crystal	system	method	remark	result
CH2C(O)CHC(CH2)O on Ru(0001) with 3.9 preadsorbed O atoms per nm²	1.02 nm² cell	rev-vdW-DF2	this method missed its lab check on clean surfaces	reaction energy to form it from the gases CH4, H2O and H2 4.07 eV; E_ads − E_ads(clean surface), positive if weaker 0.43 eV
CHCHCCH on the (110) surface of molybdenum	-	optB88-vdW//rev-vdW-DF2	the same calculation in rev-vdW-DF2 missed its lab check	formation energy ΔE_f with respect to gaseous CH4 and H2 2.51 eV